r²SCAN predicts that an O atom (bonded to 2 In, 1 Ga and 1 Zn; 2.95 Å from the defect) at an O vacancy holding one H (charge +1; as H on metal; the missing O was bonded to 1 In, 1 Ga and 1 Zn; nearest metals Ga at 1.7 Å, Zn at 2.1 Å, In at 2.3 Å, Zn at 2.8 Å and Zn at 3.0 Å) in amorphous InGaZnO4 (remark: not checked against measurements; a learned potential made the glass; without the cell's charged background, about 0.2 eV higher per unit of positive charge; with the core hole its sign may differ) has an initial-state O 1s core-level shift (CLS) from the mean O binding energy in the defect-free film of 0.00 eV and an initial-state O 1s core-level binding energy shift relative to the same atom in the defect-free structure of -0.25 eV.